DFT results

Q: What does PBE0 give for strontium tungsten oxide (Cmc21, #36) (remark: doubtful: it includes the strain energy of another functional's geometry)?
A: The energy relative to the I41/a structure is 93.00 meV/atom.

Task: estimate the LDA result for yttrium orthoniobate (I41/amd, #141) (remark: doubtful: it includes the strain energy of another functional's geometry).
Answer: energy relative to the I41/a structure 141.2 meV/atom

Q: What does LDA give for barium tungsten oxide (I41/amd, #141)?
A: The energy relative to the I41/a structure is 57.44 meV/atom.